First-principles data

1. Ir<sub>11</sub>La<sub>4</sub> [P-3m1], (10-11) face, slab: large: RPBE nitrogen adsorption energy calculated with the RPBE functional -1.04 eV, oxygen adsorption energy calculated with the RPBE functional -0.66 eV, difference in energy of adsorption (N minus O) at the GGA-RPBE level -0.38 eV
2. Zn<sub>2</sub>TeS [I-42d]: the study of doping limits (r²SCAN+rVV10, against HSE06's band edges) VBM-referenced Fermi energy at the hole-doping limit -0.43 eV, n-type doping limit below the conduction band minimum 0.34 eV, max(n-type doping limit below CBM, p-type doping limit above VBM) 0.34 eV
3. Pt<sub>2</sub>Ir<sub>5</sub>Ni<sub>2</sub> [P-3m1]: r2SCAN highest magnetic moment on any atom 0.95 Bohr magnetons, magnetization 0.00 T, modulus of the electron spin polarization P(E<sub>F</sub>) 0.00 %, energy advantage of parallel spin alignment over the best alternative arrangement -13 meV per magnetic atom
4. Y3C [C2/m]: a learned potential, on slabs that it relaxed and DFT didn't mean surface energy γ of the equilibrium morphology (slabs relaxed by ML force field, not by DFT) 1.16 J/m^2, relative area of the predominant {hkl} family on the equilibrium crystal shape (ECS), from MLIP-optimized slabs without DFT reoptimization 30 %, Wulff shape flatness (MLIP-relaxed slabs, no DFT relaxation) 1.15, Wulff shape elongation (MLIP-relaxed slabs, no DFT relaxation) 1, equilibrium morphology sphericity (slabs optimised by ML potential, not by DFT) 0.94
5. TaTlO<sub>3</sub> [Pm-3m]: PBEsol mass density 10.97 g/cc
6. ReMo<sub>5</sub>AsTe<sub>7</sub> [P-1], slab: large: RPBE hydrogen adsorption energy calculated with the RPBE functional -0.17 eV, chlorine adsorption energy calculated with the RPBE functional -0.65 eV, difference in energy of adsorption (H minus Cl) at the GGA-RPBE level 0.48 eV
7. Sn<sub>2</sub>Sc<sub>8</sub>BaTe<sub>8</sub> [Cmcm]: r2SCAN surface energy γ of the lowest-energy face in its most stable termination 0.28 J/m^2, Φ (lowest-energy face, lowest-energy termination) 4.63 eV
8. UB2C [R-3m]: r2SCAN G 147 GPa, elastic modulus 347 GPa